DFT results

SrTiO3 (perovskite) with vacancy concentrations of 1/4 V_Sr and 1/4 V_O per formula unit, lowest arrangement found, stress-free / LDA (remark: not checked against measurements) / energy relative to 0.75 perovskite SrTiO3 + 0.25 rutile TiO2 535.0 meV per formula unit